Compound; Symmetry; System; Method; Remark; Vertical photoionization energy (electron release from charge -3) [eV]; Vertical emission energy if radiative (hole capture at charge -3) [eV]
alpha-quartz SiO2; No. 154; Pd substitutional on Si, spin-polarized, total moment 0 μB at charge state -2 and 1 μB at charge state -3; HISS; "a lower electronic state was found; an unsure charge correction; a lower state was found; such values missed their lab check"; 2.29; 6.69